Q: What does r2SCAN+U give for CaCrO3 (#2)?
A: The DOS effective mass m_d* of the conduction band is 7.6 m0, the effective density of states in the conduction band at 300 K is 5.2e+20 cm^-3, the energy separation to the next conduction band of the same spin is 0.12 eV, the separation between E_c↑ and E_c↓ is 1.73 eV, the m_h is 4.1 m0 and the density-of-states mass m_d* for holes is 4.2 m0.

Q: What does DFT (r2SCAN) give for BiTa3(PO4)6 (#146)?
A: The DOS effective mass m_d* of the conduction band is 6.9 m0, the effective density of states in the conduction band at 300 K is 4.6e+20 cm^-3, the energy of the next conduction band above the lowest one is 0.00 eV, the m_h is 22 m0, the density-of-states mass m_d* for holes is 15 m0 and the valence-band effective DOS at 300 K is 1.5e+21 cm^-3.

Q: What does r2SCAN+rVV10 give for C14H6CuN7 (C2221)?
A: The DOS effective mass m_d* of the conduction band is 3.9 m0, the effective density of states in the conduction band at 300 K is 1.9e+20 cm^-3, the energy of the next conduction band above the lowest one is 0.00 eV, the m_h is 31 m0, the density-of-states mass m_d* for holes is 18 m0 and the valence-band effective DOS at 300 K is 1.8e+21 cm^-3.

Task: estimate the r2SCAN+rVV10 result for CuHg2AlSe4 (#82).
Answer: DOS effective mass m_d* of the conduction band 0.036 m0, effective density of states in the conduction band at 300 K 1.7e+17 cm^-3, energy of the next conduction band above the lowest one 1.81 eV, m_h 0.87 m0, density-of-states mass m_d* for holes 1.8 m0 and valence-band effective DOS at 300 K 6.3e+19 cm^-3

Task: estimate the r2SCAN+rVV10 result for C9H13NO10 (#2).
Answer: DOS effective mass m_d* of the conduction band 13 m0, effective density of states in the conduction band at 300 K 1.1e+21 cm^-3, energy of the next conduction band above the lowest one 0.00 eV, density-of-states mass m_d* for holes 20 m0, valence-band effective DOS at 300 K 2.2e+21 cm^-3 and valence-band separation E_v1 − E_v2 0.00 eV

Q: What does r2SCAN+rVV10 give for Sr3SiO (Pnma)?
A: The DOS effective mass m_d* of the conduction band is 0.28 m0, the effective density of states in the conduction band at 300 K is 3.6e+18 cm^-3, the energy of the next conduction band above the lowest one is 0.01 eV, the m_h is 0.26 m0, the density-of-states mass m_d* for holes is 0.46 m0 and the valence-band effective DOS at 300 K is 7.7e+18 cm^-3.

Q: What does DFT (r2SCAN) give for RbTbP4O12 (P21/c)?
A: The DOS effective mass m_d* of the conduction band is 0.54 m0, the effective density of states in the conduction band at 300 K is 9.8e+18 cm^-3, the energy of the next conduction band above the lowest one is 0.68 eV, the m_h is 35 m0, the density-of-states mass m_d* for holes is 18 m0 and the valence-band effective DOS at 300 K is 2e+21 cm^-3.

Task: estimate the r2SCAN+U result for Fe6O7F5 (Pm).
Answer: DOS effective mass m_d* of the conduction band 1.8 m0, effective density of states in the conduction band at 300 K 6.1e+19 cm^-3, energy separation to the next conduction band of the same spin 1.57 eV, separation between E_c↑ and E_c↓ 1.38 eV, m_h 1.7 m0 and density-of-states mass m_d* for holes 2.4 m0

Task: estimate the DFT (r2SCAN) result for Y2TeO6 (#150).
Answer: DOS effective mass m_d* of the conduction band 0.83 m0, effective density of states in the conduction band at 300 K 1.9e+19 cm^-3, energy of the next conduction band above the lowest one 0.11 eV, m_h 7.4 m0, density-of-states mass m_d* for holes 7.7 m0 and valence-band effective DOS at 300 K 5.4e+20 cm^-3

Task: estimate the r2SCAN+rVV10 result for Pb3GeBr6Cl2 (#12).
Answer: DOS effective mass m_d* of the conduction band 0.44 m0, effective density of states in the conduction band at 300 K 7.4e+18 cm^-3, energy of the next conduction band above the lowest one 0.35 eV, m_h 1.1 m0, density-of-states mass m_d* for holes 1.4 m0 and valence-band effective DOS at 300 K 4.3e+19 cm^-3

Q: What does DFT (r2SCAN) give for K2BeSnF6 (P1)?
A: The DOS effective mass m_d* of the conduction band is 2.5 m0, the effective density of states in the conduction band at 300 K is 9.6e+19 cm^-3, the energy of the next conduction band above the lowest one is 0.78 eV, the m_h is 4.1 m0, the density-of-states mass m_d* for holes is 5.4 m0 and the valence-band effective DOS at 300 K is 3.2e+20 cm^-3.

Q: What does DFT (r2SCAN) give for MgSn2O5 (#63)?
A: The DOS effective mass m_d* of the conduction band is 0.30 m0, the effective density of states in the conduction band at 300 K is 4.1e+18 cm^-3, the energy of the next conduction band above the lowest one is 1.95 eV, the m_h is 1.9 m0, the density-of-states mass m_d* for holes is 5.6 m0 and the valence-band effective DOS at 300 K is 3.3e+20 cm^-3.

Q: What does DFT (r2SCAN) give for EuGaTeO6 (P312)?
A: The DOS effective mass m_d* of the conduction band is 11 m0, the effective density of states in the conduction band at 300 K is 8.9e+20 cm^-3, the energy separation to the next conduction band of the same spin is 3.34 eV, the separation between E_c↑ and E_c↓ is 3.25 eV, the m_h is 4.1 m0 and the density-of-states mass m_d* for holes is 4.3 m0.

Q: What does r2SCAN+U give for Y2CoGeO6 (#14)?
A: The DOS effective mass m_d* of the conduction band is 26 m0, the effective density of states in the conduction band at 300 K is 3.3e+21 cm^-3, the energy separation to the next conduction band of the same spin is 0.00 eV, the m_h is 3.6 m0, the density-of-states mass m_d* for holes is 3.5 m0 and the valence-band effective DOS at 300 K is 1.7e+20 cm^-3.

Task: estimate the r2SCAN+rVV10 result for C6H16F2N2O6SU (#2).
Answer: DOS effective mass m_d* of the conduction band 25 m0, effective density of states in the conduction band at 300 K 3.1e+21 cm^-3, energy of the next conduction band above the lowest one 0.07 eV, m_h 37 m0, density-of-states mass m_d* for holes 12 m0 and valence-band effective DOS at 300 K 1.1e+21 cm^-3

Q: What does r2SCAN+U give for Ba2YFeO6 (Fm-3m)?
A: The DOS effective mass m_d* of the conduction band is 3.0 m0, the effective density of states in the conduction band at 300 K is 1.3e+20 cm^-3, the energy separation to the next conduction band of the same spin is 0.00 eV, the m_h is 2.2 m0, the density-of-states mass m_d* for holes is 4.2 m0 and the valence-band effective DOS at 300 K is 2.1e+20 cm^-3.

Q: What does r2SCAN+rVV10 give for C3H11NO7P2Zn (#2)?
A: The DOS effective mass m_d* of the conduction band is 0.69 m0, the effective density of states in the conduction band at 300 K is 1.4e+19 cm^-3, the energy of the next conduction band above the lowest one is 1.09 eV, the m_h is 10 m0, the density-of-states mass m_d* for holes is 9.4 m0 and the valence-band effective DOS at 300 K is 7.2e+20 cm^-3.

Q: What does r2SCAN+rVV10 give for C30H44S4 (#2)?
A: The DOS effective mass m_d* of the conduction band is 9.8 m0, the effective density of states in the conduction band at 300 K is 7.7e+20 cm^-3, the energy of the next conduction band above the lowest one is 0.74 eV, the m_h is 5.1 m0, the density-of-states mass m_d* for holes is 7.3 m0 and the valence-band effective DOS at 300 K is 5e+20 cm^-3.

Task: estimate the DFT (r2SCAN) result for KAgHF6 (#1).
Answer: DOS effective mass m_d* of the conduction band 21 m0, effective density of states in the conduction band at 300 K 2.4e+21 cm^-3, energy separation to the next conduction band of the same spin 0.72 eV, density-of-states mass m_d* for holes 21 m0, valence-band effective DOS at 300 K 2.5e+21 cm^-3 and ΔE to next VB (same spin) 0.13 eV

Q: What does DFT (r2SCAN) give for NaClF2 (#194)?
A: The DOS effective mass m_d* of the conduction band is 1.2 m0, the effective density of states in the conduction band at 300 K is 3.2e+19 cm^-3, the energy of the next conduction band above the lowest one is 0.76 eV, the m_h is 4.1 m0, the density-of-states mass m_d* for holes is 6.4 m0 and the valence-band effective DOS at 300 K is 4e+20 cm^-3.

Task: estimate the DFT (r2SCAN) result for RhGeF6 (#2).
Answer: DOS effective mass m_d* of the conduction band 4.6 m0, effective density of states in the conduction band at 300 K 2.5e+20 cm^-3, energy separation to the next conduction band of the same spin 3.58 eV, separation between E_c↑ and E_c↓ 0.54 eV, m_h 9.1 m0 and density-of-states mass m_d* for holes 5.4 m0

Q: What does r2SCAN+U+rVV10 give for Rb2VI5 (#8)?
A: The DOS effective mass m_d* of the conduction band is 14 m0, the effective density of states in the conduction band at 300 K is 1.3e+21 cm^-3, the energy separation to the next conduction band of the same spin is 0.25 eV, the m_h is 1.2 m0, the density-of-states mass m_d* for holes is 2.0 m0 and the valence-band effective DOS at 300 K is 7.1e+19 cm^-3.

Q: What does DFT (r2SCAN) give for CuMgAuO4 (#74)?
A: The DOS effective mass m_d* of the conduction band is 5.7 m0, the effective density of states in the conduction band at 300 K is 3.4e+20 cm^-3, the energy of the next conduction band above the lowest one is 0.00 eV, the m_h is 2.2 m0, the density-of-states mass m_d* for holes is 4.9 m0 and the valence-band effective DOS at 300 K is 2.7e+20 cm^-3.

Q: What does r2SCAN+rVV10 give for FrAu3Se2 (#164)?
A: The DOS effective mass m_d* of the conduction band is 0.66 m0, the effective density of states in the conduction band at 300 K is 1.3e+19 cm^-3, the energy of the next conduction band above the lowest one is 0.83 eV, the m_h is 0.70 m0, the density-of-states mass m_d* for holes is 1.3 m0 and the valence-band effective DOS at 300 K is 3.6e+19 cm^-3.